Calculated properties

| formula | space group | method | result |
|---|---|---|---|
| Ba3CrU2S9 | P-3m1 | r²SCAN+rVV10 | magnetic moment on the chromium atom 2.65 μB; magnetic moment on the uranium atom 1.45 μB |
| V2CoB2 | No. 127 | r2SCAN | ħω_p 3.31 eV; square root of the mean-square Fermi velocity 3.31 ×10⁵ m/s; ρ_0λ product 15.8 ×10⁻¹⁶ Ω m²; ω_p,min 3.09 eV; plasma frequency along the direction where it is highest 3.70 eV; ρ × λ (best axis) 13.0 ×10⁻¹⁶ Ω m² |
| AgCrTiS4 | No. 3 | r2SCAN | shortest Ti–S distance 2.38 Å; shortest Cr–S distance 2.40 Å; shortest Ag–S distance 2.61 Å |
| Sr2Ag3RuO6 | No. 12 | r2SCAN | b-axis hole mass m_h,b 1.9 m_0; effective mass of holes at 6° to the bc-plane normal 2.0 m_0; hole mass 6° off the c-axis 4.4 m_0 |
| Nb3Mo2Pd | No. 123 | r2SCAN | imaginary dielectric function ε_2 (interband only) at 0.5 eV 99; imaginary dielectric function ε_2 (interband only) at 0.75 eV 60; imaginary dielectric function ε_2 (interband only) at 1 eV 46; imaginary dielectric function ε_2 (interband only) at 1.25 eV 46; imaginary dielectric function ε_2 (interband only) at 1.5 eV 45; imaginary dielectric function ε_2 (interband only) at 2 eV 37 |
| sodium zinc antimonide (NaZnSb) | No. 129 | r2SCAN | real part of the relative permittivity at 633 nm 19; imaginary dielectric function ε_2(633 nm) 3.8 |
| MgSn2O2(PO4)2 | No. 43 | r²SCAN + SOC | valence-band spin-splitting energy 0.00 meV; conduction band spin-splitting energy 0.00 meV |
| NaBaPtH3 | No. 194 | r2SCAN | formation energy per atom -0.55 eV per atom |